rev-vdW-DF2 predicts that the band of the O-H stretch of hydrogen-bonded OH bonded to Si (2 modes per cell) at the reacting site before the step Hf-O-H* + SiCl4 → Hf-O-SiCl3* + HCl (earlier: HfCl4 binds at O-H and loses Cl as HCl, then H2O replaces the grafted group's Cl with OH, releasing HCl (three times)) on hydroxylated α-cristobalite SiO2(101) (single silanols, 4.9 OH/nm²) (cell area 1.6 nm²) (remark: not checked against measurements) has an IR intensity per cell with the field normal to the surface of 440 km/mol.